DFT results

hydroxylated monoclinic HfO₂(001) surface (7.6 bridging OH/nm²), O atom (bonded to H and O; accepting an H bond from O, donating an H bond to O) of intact adsorbed H2O2, 0.95 nm⁻² coverage by r2SCAN ΔSCF on r2SCAN+rVV10 geometries (remark: not checked against measurements) -> initial-state part of the O 1s shift (relative to O bonded to H and O in gaseous H2O2) 0.39 eV
wurtzite AlN:Si with 6.25% cation-site substitution and 2.08% of cation sites vacant for charge compensation, (0001) film, -3% biaxial strain, one Al₄₄Si₃N₄₈ SQS, lowest-barrier unconstrained switching path found, 48 f.u. by HSE06 on r2SCAN+rVV10 geometries (remark: not checked against measurements) -> switching barrier 76.9 meV per formula unit
an extra Ru atom in amorphous HfO2, mean over cells' lowest sites by DD-PBE0 on r2SCAN geometries (remark: not checked against measurements; a learned potential made the glass) -> transition level above valence band (+2/0) 3.54 eV
amorphous In-Zn oxide (In:Zn = 1:2), O atom (neighbours Zn at 1.93 Å (which has 4 O), Zn at 1.96 Å (4 O), In at 2.17 Å (6 O), In at 2.35 Å (6 O)), defect-free, quenched sample 3 by r2SCAN ΔSCF (remark: not checked against measurements; a learned potential made the glass) -> core-level O 1s binding-energy shift (relative to its element's mean in the defect-free film) -0.16 eV